{"formula": "hydroxyl-terminated α-Al2O3(0001) at a bridging OH coverage of 15.3 nm⁻²", "case": "Cl atom (in ClH2Si; bonded to Si; accepting an H bond from O) of the adsorbed product of the step O-H* + SiH2Cl2 → O-SiH2Cl* + HCl, coverage 0.73 per nm²", "xc": "HSE06 ΔSCF on r²SCAN+rVV10 geometries", "remark": "not checked against measurements; the product may have lower forms", "Cl 2p3/2 core-electron binding energy shift (ΔCEBE) relative to Cl bound to Si in an isolated SiH2Cl2 molecule [eV]": -2.17}